Relaxed structures from a DFT study of the ligand transfer F* + AlCl(CH3)2 → CH3* + AlFCl(CH3), which hands CH3 to the added Al atom (originally bonded to 5 F; already with 1 CH3 in place of as many F) on α-AlF3(01-12) with one added AlF3 unit

They can include metastable forms and reference structures, such as a clean host or a free molecule. Learned potentials proposed many of the starting structures, and made any amorphous part.

A slab (Al49C2F145H6), relaxed in r2SCAN+rVV10 with the first 56 atoms held:
202
Lattice="13.872 0 0 0.5614 13.8607 0 0 0 27.5" pbc="T T F"
F 6.68 0.451 6
F 13.616 0.451 6.001
F 3.353 3.916 6
F 10.285 3.914 6.001
F 6.958 7.379 6.001
F 13.898 7.383 6
F 3.633 10.847 6
F 10.57 10.849 6
F 1.965 0.369 7.363
F 8.901 0.369 7.363
F 3.991 1.794 7.396
F 10.927 1.794 7.397
F 5.574 3.834 7.363
F 12.509 3.834 7.362
F 0.663 5.26 7.395
F 7.6 5.259 7.396
F 2.246 7.3 7.363
F 9.181 7.299 7.362
F 4.272 8.725 7.396
F 11.207 8.725 7.395
F 5.854 10.765 7.363
F 12.791 10.765 7.363
F 0.944 12.19 7.396
F 7.88 12.19 7.396
Al 0.153 0.141 7.579
Al 7.089 0.141 7.579
Al 3.762 3.606 7.579
Al 10.697 3.606 7.58
Al 0.434 7.072 7.579
Al 7.37 7.071 7.579
Al 4.042 10.536 7.579
Al 10.978 10.537 7.579
Al 3.605 0.18 7.966
Al 10.541 0.18 7.967
Al 0.277 3.646 7.966
Al 7.214 3.645 7.967
Al 3.886 7.111 7.966
Al 10.822 7.111 7.965
Al 0.559 10.576 7.966
Al 7.494 10.576 7.966
F 6.93 1.913 8.076
F 13.866 1.913 8.076
F 2.002 3.298 8.083
F 8.938 3.297 8.086
F 3.603 5.378 8.076
F 10.539 5.378 8.075
F 5.611 6.763 8.085
F 12.546 6.763 8.082
F 7.211 8.843 8.075
F 14.147 8.843 8.077
F 2.283 10.227 8.084
F 9.219 10.228 8.083
F 3.883 12.308 8.076
F 10.819 12.308 8.077
F 5.891 13.693 8.084
F 12.827 13.693 8.084
F 4.144 3.336 9.422
F 11.074 3.343 9.426
F 0.811 6.801 9.418
F 7.747 6.807 9.425
F 4.424 10.263 9.419
F 11.352 10.271 9.423
F 8.036 13.735 9.42
F 1.077 13.756 9.461
F 3.287 0.619 9.605
F 10.246 0.604 9.62
F 6.899 4.07 9.616
F 13.838 4.052 9.618
F 3.574 7.533 9.615
F 10.505 7.533 9.614
F 7.181 11 9.615
F 14.116 10.995 9.614
F 5.466 0.604 10.846
F 12.402 0.601 10.944
F 0.672 2.009 10.942
F 7.604 2.019 10.887
F 2.133 4.057 10.872
F 9.062 4.068 10.877
F 4.274 5.478 10.885
F 11.207 5.484 10.885
F 5.736 7.527 10.879
F 12.669 7.53 10.875
F 0.947 8.938 10.866
F 7.881 8.949 10.887
F 2.413 10.984 10.871
F 9.342 10.996 10.882
F 4.571 12.407 10.857
F 11.491 12.412 10.886
Al 7.212 0.279 11.134
Al 3.88 3.738 11.136
Al 10.816 3.743 11.144
Al 0.55 7.205 11.134
Al 7.488 7.209 11.141
Al 4.161 10.67 11.132
Al 11.098 10.674 11.141
Al 0.282 0.268 11.225
Al 3.753 0.277 11.315
Al 4.022 7.208 11.35
Al 0.696 10.665 11.347
Al 10.684 0.282 11.362
Al 0.415 3.743 11.356
Al 7.352 3.749 11.35
Al 10.958 7.213 11.351
Al 7.631 10.679 11.352
F 3.509 2.035 11.618
F 10.421 2.048 11.616
F 5.598 3.423 11.612
F 12.53 3.429 11.619
F 7.099 5.511 11.617
F 14.035 5.51 11.598
F 2.269 6.885 11.609
F 9.202 6.889 11.613
F 3.777 8.972 11.616
F 10.704 8.975 11.612
F 12.811 10.342 11.607
F 5.877 10.353 11.612
F 7.378 12.444 11.612
F 14.323 12.415 11.623
F 2.585 13.792 11.61
F 9.483 13.82 11.608
F 6.888 0.741 12.878
F 3.571 4.19 12.879
F 10.497 4.212 12.879
F 7.178 7.675 12.879
F 14.114 7.664 12.871
F 3.859 11.149 12.867
F 10.782 11.135 12.877
F 4.223 0.006 13.023
F 0.036 0.67 12.972
F 11.036 0.006 13.079
F 0.822 3.528 13.068
F 7.739 3.478 13.072
F 4.414 6.927 13.067
F 11.342 6.944 13.072
F 1.092 10.348 13.054
F 8.006 10.414 13.078
F 2.198 0.674 14.293
F 1.243 12.481 14.327
F 9.044 0.633 14.429
F 11.19 2.156 14.42
F 5.72 4.109 14.401
F 12.651 4.134 14.415
F 0.945 5.622 14.435
F 7.867 5.615 14.422
F 2.401 7.572 14.404
F 9.327 7.571 14.424
F 4.552 9.072 14.375
F 11.469 9.077 14.418
F 5.994 11.035 14.445
F 12.938 11.023 14.4
F 8.122 12.548 14.424
Al 7.311 0.424 14.525
F 4.285 2.149 14.502
Al 3.98 3.904 14.529
Al 10.913 3.888 14.527
Al 0.653 7.354 14.522
Al 7.587 7.353 14.528
Al 4.255 10.802 14.514
Al 11.197 10.816 14.526
Al 0.442 0.362 14.722
Al 3.889 0.386 14.786
Al 10.832 0.398 14.918
Al 0.542 3.868 14.903
Al 7.487 3.87 14.909
Al 4.16 7.341 14.902
Al 11.096 7.332 14.916
Al 0.836 10.799 14.884
Al 7.767 10.795 14.923
F 5.66 0.117 15.125
F 12.592 0.074 15.073
F 0.238 2.109 15.052
F 7.17 2.067 15.127
F 2.366 3.565 15.114
F 9.28 3.568 15.105
F 3.856 5.542 15.14
F 10.776 5.535 15.134
F 5.959 7.029 15.098
F 12.895 7.029 15.094
F 0.531 8.993 15.126
F 7.457 8.998 15.137
F 2.647 10.476 15.102
F 9.561 10.493 15.096
F 4.127 12.479 15.084
F 11.059 12.452 15.14
F 0.964 0.088 16.407
F 3.516 0.732 16.472
F 10.509 0.822 16.495
F 0.272 4.277 16.495
F 7.163 4.27 16.491
F 10.805 7.749 16.499
F 3.875 7.781 16.479
F 0.541 11.191 16.473
F 7.474 11.221 16.505
Al 2.225 0.201 17.703
H 2.735 11.511 17.693
H 4.38 12.085 18.024
H 1.456 2.6 18.149
C 3.319 12.271 18.22
C 1.85 1.777 18.752
H 2.746 2.146 19.26
H 3.168 12.088 19.286
H 1.112 1.578 19.533

A slab (Al50C3ClF146H9), relaxed in r2SCAN+rVV10 with the first 56 atoms held:
209
Lattice="13.872 0 0 0.5614 13.8607 0 0 0 27.5" pbc="T T F"
F 6.68 0.451 6
F 13.616 0.451 6.001
F 3.353 3.916 6
F 10.285 3.914 6.001
F 6.958 7.379 6.001
F 13.898 7.383 6
F 3.633 10.847 6
F 10.57 10.849 6
F 1.965 0.369 7.363
F 8.901 0.369 7.363
F 3.991 1.794 7.396
F 10.927 1.794 7.397
F 5.574 3.834 7.363
F 12.509 3.834 7.362
F 0.663 5.26 7.395
F 7.6 5.259 7.396
F 2.246 7.3 7.363
F 9.181 7.299 7.362
F 4.272 8.725 7.396
F 11.207 8.725 7.395
F 5.854 10.765 7.363
F 12.791 10.765 7.363
F 0.944 12.19 7.396
F 7.88 12.19 7.396
Al 0.153 0.141 7.579
Al 7.089 0.141 7.579
Al 3.762 3.606 7.579
Al 10.697 3.606 7.58
Al 0.434 7.072 7.579
Al 7.37 7.071 7.579
Al 4.042 10.536 7.579
Al 10.978 10.537 7.579
Al 3.605 0.18 7.966
Al 10.541 0.18 7.967
Al 0.277 3.646 7.966
Al 7.214 3.645 7.967
Al 3.886 7.111 7.966
Al 10.822 7.111 7.965
Al 0.559 10.576 7.966
Al 7.494 10.576 7.966
F 6.93 1.913 8.076
F 13.866 1.913 8.076
F 2.002 3.298 8.083
F 8.938 3.297 8.086
F 3.603 5.378 8.076
F 10.539 5.378 8.075
F 5.611 6.763 8.085
F 12.546 6.763 8.082
F 7.211 8.843 8.075
F 14.147 8.843 8.077
F 2.283 10.227 8.084
F 9.219 10.228 8.083
F 3.883 12.308 8.076
F 10.819 12.308 8.077
F 5.891 13.693 8.084
F 12.827 13.693 8.084
F 4.141 3.34 9.424
F 11.076 3.346 9.424
F 0.812 6.803 9.419
F 7.744 6.8 9.421
F 4.423 10.26 9.416
F 11.354 10.266 9.421
F 1.084 13.755 9.456
F 8.019 13.751 9.454
F 3.303 0.624 9.606
F 10.247 0.607 9.617
F 6.9 4.057 9.62
F 13.839 4.055 9.618
F 3.571 7.536 9.615
F 10.502 7.535 9.613
F 7.165 11.009 9.604
F 14.117 10.995 9.615
F 5.473 0.604 10.901
F 12.409 0.606 10.919
F 0.674 2.015 10.941
F 7.604 2.014 10.943
F 2.13 4.064 10.875
F 9.061 4.07 10.873
F 4.27 5.482 10.886
F 11.206 5.488 10.884
F 5.732 7.53 10.881
F 12.668 7.535 10.874
F 0.948 8.941 10.869
F 7.874 8.942 10.853
F 2.414 10.988 10.877
F 9.34 10.985 10.874
F 4.572 12.407 10.852
F 11.5 12.406 10.875
Al 3.878 3.74 11.138
Al 10.813 3.743 11.142
Al 0.547 7.208 11.134
Al 7.485 7.206 11.135
Al 4.161 10.672 11.124
Al 11.1 10.675 11.137
Al 0.282 0.272 11.218
Al 7.22 0.273 11.212
Al 3.754 0.28 11.316
Al 4.017 7.211 11.348
Al 10.956 7.215 11.349
Al 0.695 10.669 11.348
Al 7.625 10.67 11.313
Al 10.692 0.282 11.352
Al 0.413 3.747 11.357
Al 7.352 3.747 11.359
F 3.502 2.041 11.62
F 10.425 2.048 11.611
F 5.594 3.432 11.619
F 12.529 3.434 11.62
F 7.095 5.516 11.614
F 14.031 5.516 11.599
F 2.266 6.889 11.613
F 9.199 6.894 11.615
F 3.773 8.976 11.615
F 10.701 8.976 11.61
F 5.875 10.343 11.603
F 12.812 10.339 11.611
F 7.38 12.415 11.623
F 14.321 12.418 11.622
F 2.583 13.792 11.6
F 9.504 13.796 11.606
F 3.567 4.199 12.882
F 10.497 4.226 12.873
F 7.177 7.69 12.879
F 14.109 7.669 12.873
F 10.775 11.125 12.874
F 3.882 11.153 12.867
F 4.193 0.001 13.021
F 11.095 -0.001 13.049
F 0.038 0.675 12.966
F 6.938 0.671 12.971
F 7.979 10.325 13.038
F 0.816 3.538 13.072
F 7.747 3.515 13.076
F 4.407 6.93 13.069
F 11.342 6.961 13.074
F 1.096 10.353 13.056
F 9.093 0.644 14.322
F 2.192 0.688 14.302
F 1.25 12.486 14.329
F 8.101 12.46 14.309
F 11.216 2.174 14.375
F 5.716 4.136 14.404
F 12.65 4.159 14.434
F 0.94 5.632 14.444
F 7.878 5.629 14.434
F 2.393 7.583 14.418
F 9.322 7.608 14.407
F 4.547 9.078 14.35
F 11.475 9.094 14.442
F 12.941 11.044 14.389
F 4.28 2.16 14.516
Al 3.982 3.914 14.53
Al 10.913 3.896 14.52
Al 0.643 7.362 14.525
Al 7.59 7.355 14.524
Al 4.232 10.801 14.516
Al 11.206 10.834 14.528
F 5.996 11.01 14.568
Al 0.435 0.37 14.716
Al 7.379 0.378 14.706
Al 3.89 0.393 14.777
Al 7.789 10.767 14.798
Al 10.83 0.422 14.875
Al 0.541 3.874 14.908
Al 7.488 3.864 14.909
Al 4.155 7.347 14.896
Al 11.089 7.342 14.915
Al 0.828 10.809 14.883
F 5.622 0.084 15.096
F 12.59 0.076 15.067
F 0.232 2.117 15.052
F 7.158 2.098 15.095
F 2.366 3.578 15.114
F 9.29 3.569 15.109
F 3.853 5.556 15.148
F 10.761 5.55 15.119
F 12.886 7.038 15.104
F 5.962 7.054 15.095
F 0.517 9.002 15.125
F 2.636 10.466 15.113
F 9.546 10.485 15.065
F 4.104 12.473 15.074
F 11.041 12.473 15.095
F 7.463 9.018 15.176
F 0.953 0.091 16.406
F 8.334 13.786 16.413
F 3.513 0.711 16.478
F 10.519 0.866 16.45
F 0.287 4.276 16.506
F 7.172 4.291 16.489
F 10.767 7.75 16.496
F 3.9 7.817 16.472
F 0.529 11.196 16.473
F 7.582 11.276 16.499
Al 2.215 0.186 17.693
H 4.188 11.894 17.735
Al 8.259 12.508 17.651
H 2.473 11.533 17.958
Cl 10.175 11.755 18.061
H 1.519 2.598 18.169
C 3.266 12.24 18.215
H 6.07 13.442 18.519
C 1.851 1.745 18.769
C 6.951 12.981 18.972
H 2.731 2.066 19.334
H 3.438 12.155 19.292
H 1.064 1.553 19.503
H 6.608 12.117 19.546
H 7.361 13.699 19.687
